First-principles data

r²SCAN+rVV10 gives ReAg2RbCl8 (P-1) a magnitude of the spin contribution to the rhenium magnetic moment in the presence of SOC of 1.57 Bohr magnetons and a total spin moment M_spin with spin–orbit coupling (SOC) of 1.95 μB per formula unit. r²SCAN+rVV10 shifted to the HSE06 gap gives ReHg2O5 (P-1) a long-wavelength refractive index of 2.15, a high-frequency dielectric constant ε∞ of 4.62, a real part of the complex refractive index at 589 nm of 2.25, a static electronic birefringence of 0.186, a Δn at 589 nm of 0.260 and an absorption threshold for vertical transitions at α = 1 μm⁻¹ of 2.85 eV. r2SCAN predicts that SrPd4B (Pnma) has a Pd 4d orbital occupancy per atom of 9.3, a barycentre of the filled part of the Pd 4d band referenced to the Fermi energy of -3.00 eV, a B 2p orbital occupancy per atom of 2.3 and a barycentre of the filled part of the B 2p band referenced to the Fermi energy of -4.55 eV. r2SCAN gives B2 MgLi a mean Bader basin volume V_Bader of Li of 4.1 Å^3 and a mean Bader basin volume V_Bader of Mg of 36.3 Å^3. r2SCAN gives LiHC2O2 (P-1) an energy spacing of the two uppermost valence bands of 0.01 eV. r2SCAN gives Sn4CuNi3Sr2 (P-4m2) a Sn 5p orbital occupancy per atom of 3.2 and a barycentre of the filled part of the Sn 5p band referenced to the Fermi energy of -2.72 eV. r²SCAN shifted to the HSE06 gap predicts that Ga2Sr3N4 (Pnna) has a refractive index na at 589 nm of 2.41, an index of refraction along b at a wavelength of 589 nm of 2.46 and a RI at 589 nm (along c) of 2.38. r2SCAN predicts that ThCr2Si2-type Co2SrP2 (I4/mmm) has an ε2^inter(0.5 eV) of 25, an ε2^inter(0.75 eV) of 25, an ε2^inter(1 eV) of 15, an ε2^inter(1.25 eV) of 18, an ε2^inter(1.5 eV) of 13 and an ε2^inter(2 eV) of 9.7.